DFT results

HCO(ads) on I-precovered Mo(110) with an I areal density of 5.3 × 10^14 cm⁻², 1.12 nm² cell / optB88-vdW//rev-vdW-DF2 (remark: the same calculation in rev-vdW-DF2 missed its lab check on clean surfaces) / E_f [CH₄(g)/H₂O(g)/H₂(g) reference] 0.88 eV / coverage-induced change in adsorption energy from the clean surface (positive if weaker) 0.73 eV
amorphous Ga-Zn oxide (Ga:Zn = 2:1), O atom (bonded to 3 Ga; 3.08 Å from the defect) at an O vacancy (charge 0; the missing O was bonded to 2 Ga and 1 Zn; nearest metals Ga at 1.4 Å, Zn at 1.7 Å, Ga at 1.8 Å, Zn at 3.3 Å and Ga at 3.5 Å) / HSE06 on r2SCAN geometries (remark: such values missed their lab check; a learned potential made the glass) / ¹⁷O quadrupolar coupling constant C_Q 4.37 MHz
zircon-type ZrSiO₄, P_Si-Hᵢ complex, charge -2, atom: O with 2 Zr at 1.93 to 2.04 Å, 2.1 Å from the defect / HSE06 ΔSCF on r2SCAN geometries (remark: such values missed their lab check) / O 1s binding energy shift with respect to the pristine bulk -2.74 eV
near-interface Ge DB (three Ge back bonds) with extra O in GeO₂/Ge(001), 1.4 Å into the Ge from interface 2 / hybrid DFT (HSE06) (remark: one site in one model; the passivant also bonds to other atoms) / M_tot (spin) for charge state -1 0.00 Bohr magnetons / shortest bond length of the O atom, to Ge, charge state -1 1.746 Å / q_IAO(O), charge state -1 -0.80 e
alpha-quartz SiO₂ (P3₂21, no. 154), Zr_Si-Kᵢ complex, charge +1, atom: Zr with 4 O at 1.93 to 1.96 Å, part of the defect / DFT (r2SCAN) / net Bader charge on Zr in the ground state 2.63 e
molybdenum on the nitrogen site in freestanding monolayer h-BN / r2SCAN+rVV10+SOC (remark: the conduction band edge is a weakly bound state; such values missed their lab check) / (1+/0) charge transition level below the CBM 4.85 eV / (0/1−) charge transition level below the CBM 1.35 eV
additional Cl atom in a-W₄N, in one cell, at the highest saddle of the easiest endless path, with nearby atoms W 2.33, W 2.39, W 2.47, W 2.52, N 2.60, W 2.71, W 2.97 Å away / DFT (r2SCAN) (remark: a learned potential made the glass) / Bader charge on Cl -0.80 e / approximate V̄_Cl per atom 15.8 Å^3 / largest shift in a host atom's position (one nitrogen atom) 1.44 Å
gallium zinc oxide (amorphous, 1 Ga per 5 Zn), O atom (bonded to 4 Zn; 2.66 Å from the defect) at an O vacancy with one H 2.1 Å away (charge -1; as H on metal; the missing O was bonded to 1 Ga and 2 Zn; the metals nearest to the vacant site are Ga at 1.4 Å, Zn at 1.7 Å, Zn at 1.7 Å, Zn at 2.9 Å and Ga at 3.2 Å) / DFT (r2SCAN) (remark: not checked against measurements; a learned potential made the glass; metals trap two of the electrons, and in HSE06 such forms are almost never as stable as charge +1; without the cell's charged background, about 0.2 eV higher per unit of positive charge; with the core hole its sign may differ) / O 1s binding energy shift in the initial-state approximation, relative to the O mean in the pristine film -0.52 eV / initial-state O 1s core-level shift (CLS) from the same atom's binding energy in the pristine structure -0.10 eV
the aqueous cleavage of the Si-N bond of Si(NH2)3-NH2 (a cluster model of silicon nitride) by OH⁻, 1 further explicit water, etchant at 1 mol/L, associative path / ωB97M-V/SMD//B3LYP-D4 (remark: this method missed its lab check; a structure keeps a stray imaginary mode; with so few waters the separated reactants lie too high, so the etchant seems too reactive) / electronic energy of the entrance-channel complex relative to the separated-reactant asymptote -22.7 kJ/mol
gallium zinc oxide (amorphous, 1 Ga per 1 Zn), 12 O atoms (those within 4 Å of the defect) at an O vacancy (charge +2; the missing O was bonded to 2 Ga and 2 Zn; nearest metals Ga at 1.8 Å, Ga at 2.0 Å, Zn at 2.1 Å, Zn at 2.6 Å and Zn at 3.4 Å) / DFT (r2SCAN) (remark: not checked against measurements; a learned potential made the glass; without the cell's charged background, about 0.2 eV higher per unit of positive charge) / site-averaged initial-state O 1s CLBE shift relative to the same sites without the defect 0.34 eV
rutile GeO2 (P42/mnm), Ru on Ge's site, charge 0, spin 1, about D2h symmetry / DD-PBE0 on HSE06 geometries / total germanium spin population 0.01 electrons / total oxygen spin population 0.49 electrons / total ruthenium spin population 1.50 electrons
ordered Hf₀.₅Zr₀.₅O₂ (Pc, no. 7), F_O-Hᵢ complex, on the O site with 1 Hf + 2 Zr neighbours at a mean 2.11 Å, net spin 0 μB at charge 0 and 1 μB at charge -1 / DD-r2SCAN (remark: one charge is never the lowest (negative U); such values missed their lab check) / vertical absorption energy for exciting an electron from the defect at charge -1 to the conduction band 1.71 eV